According to r2SCAN meta-GGA, KSmGeSe4 (space group P21) (remark: 4f moments left out) has a net spin moment of 0.00 Bohr magnetons per atom.